DFT results

Calculations on In2AsSb (#115) with r2SCAN yield a density ρ of 5.565 g/cm3 and a nearest-neighbor distance averaged over all atoms of 2.715 Å.
Calculations on K2CdSnI6 (#146) with GLLB-SC yield a hole effective mass (harmonic mean over directions) of 0.796 m₀.